First-principles data

* Ba2CaO3 (P-3m1): r²SCAN density 5.39 g/cm³, energy above competing phases 89 meV/atom, cohesive energy 5.27 eV/atom
* MnGaSn (I4/mmm): r²SCAN density 7.13 g/cm³, energy above competing phases 77 meV/atom, cohesive energy 3.19 eV/atom, states at Fermi level 0.45 per eV per atom
* Ta2CoB2 (P4/mbm): r²SCAN density 13.16 g/cm³, energy above competing phases 18 meV/atom, cohesive energy 7.31 eV/atom, states at Fermi level 0.31 per eV per atom
* Sb2TeI (R-3m): r2SCAN+rVV10 density 5.88 g/cm³, energy above competing phases 17 meV/atom, cohesive energy 2.57 eV/atom, states at Fermi level 0.01 per eV per atom
* Al3BN4 (Cm): r²SCAN density 3.30 g/cm³, energy above competing phases 259 meV/atom, cohesive energy 5.82 eV/atom
* Ho8Pd20Ga42H (P1), no spin: r²SCAN density 8.98 g/cm³, states at Fermi level 0.251 per eV per atom
* stannite AZTS: r²SCAN density 4.78 g/cm³, energy above competing phases 20 meV/atom, cohesive energy 3.27 eV/atom [expt.: Ag2ZnSnS4 (pirquitasite, I-4): density 4.822 g/cm³ (calculated from X-ray cell, X-ray diffraction)]
* ZrRhCu2 (Pmmn): r²SCAN density 9.19 g/cm³, energy above competing phases 9 meV/atom, cohesive energy 5.16 eV/atom, states at Fermi level 0.46 per eV per atom
* strontium zirconium selenide (Pnma): r²SCAN density 5.26 g/cm³, energy above competing phases 12 meV/atom, cohesive energy 4.90 eV/atom
* U2ScNi9 (R3m): r²SCAN density 10.81 g/cm³, energy above competing phases 43 meV/atom, cohesive energy 5.00 eV/atom, states at Fermi level 0.79 per eV per atom
* Cu2CdSiTeSe3 (Cm): r2SCAN+rVV10 density 5.61 g/cm³, energy above competing phases 18 meV/atom, cohesive energy 3.50 eV/atom
* NiW23N48 (C2): r²SCAN density 5.59 g/cm³, energy above competing phases 263 meV/atom, cohesive energy 5.99 eV/atom
* Gd(CN2)Cl (P2_1/m): r²SCAN density 5.29 g/cm³, energy above competing phases -17 meV/atom, cohesive energy 5.87 eV/atom
* beta-NbPt3: r²SCAN density 17.99 g/cm³, energy above competing phases -77 meV/atom, cohesive energy 6.59 eV/atom, states at Fermi level 0.40 per eV per atom
* hexagonal gadolinium indate: r²SCAN density 7.38 g/cm³, energy above competing phases -5 meV/atom, cohesive energy 5.78 eV/atom
* FeZn7 (Fm-3m): r²SCAN density 7.86 g/cm³, energy above competing phases 27 meV/atom, cohesive energy 1.86 eV/atom, states at Fermi level 0.28 per eV per atom [expt.: FeZn7 (δ1, P63/mmc): density 7.25 g/cm³]
* VRu2Be (Fm-3m): r²SCAN density 8.98 g/cm³, cohesive energy 5.67 eV/atom, states at Fermi level 0.768 per eV per atom
* ScCrGe2 (Pbam): r²SCAN density 6.02 g/cm³, energy above competing phases -26 meV/atom, cohesive energy 4.33 eV/atom, states at Fermi level 0.37 per eV per atom
* ErMn2Si2 (I4/mmm): r²SCAN density 7.13 g/cm³, energy above competing phases -55 meV/atom, states at Fermi level 0.37 per eV per atom
* CaCu2S2 (P-3m1): r²SCAN density 4.49 g/cm³, energy above competing phases 17 meV/atom, cohesive energy 4.26 eV/atom
* LiNb2Te4 (P3m1): optB86b-vdW density 6.47 g/cm³, energy above competing phases 64 meV/atom, states at Fermi level 0.67 per eV per atom
* Ag2CdSiTe4 (I-42m): r²SCAN density 5.70 g/cm³, energy above competing phases 5 meV/atom, cohesive energy 2.79 eV/atom
* monoclinic Cu2SiS3 (Cc): r²SCAN density 3.99 g/cm³, energy above competing phases 6 meV/atom, cohesive energy 4.10 eV/atom [expt.: density 3.924 g/cm³ (monoclinic, from X-ray cell)]
* Nb5N6 (P63/mcm): PBEsol density 7.60 g/cm³, energy above competing phases -41 meV/atom, states at Fermi level 0.41 per eV per atom
* AgCd2GaSe4 (Cm): r2SCAN+rVV10 density 5.64 g/cm³, energy above competing phases 50 meV/atom, cohesive energy 3.03 eV/atom [expt.: AgCd2GaSe4 (orthorhombic wurtzite superstructure): density 5.763 g/cm³ (calculated from lattice parameters)]
* ZrAuAl2 (P4/mmm): r²SCAN density 8.17 g/cm³, energy above competing phases 33 meV/atom, cohesive energy 4.68 eV/atom, states at Fermi level 0.39 per eV per atom
* Sc30C40O (Pm), no spin: r²SCAN density 3.60 g/cm³, cohesive energy 6.63 eV/atom, states at Fermi level 0.148 per eV per atom
* In3Ge2Se6 (P312), no spin: HSE06+D3 density 5.21 g/cm³
* Ca2Pt4AlSi3 (C222), no spin: r²SCAN density 9.19 g/cm³, cohesive energy 5.50 eV/atom, states at Fermi level 0.46 per eV per atom
* Zn7IrO4(O2)6 (P1): r²SCAN density 6.36 g/cm³, cohesive energy 3.43 eV/atom
* Ba2Bi2O5 (P2_1/c): r2SCAN+rVV10 density 7.77 g/cm³, energy above competing phases -36 meV/atom, cohesive energy 4.77 eV/atom
* AcIr3Ga2 (P6/mmm): r²SCAN density 14.38 g/cm³, energy above competing phases -63 meV/atom, cohesive energy 5.83 eV/atom, states at Fermi level 0.52 per eV per atom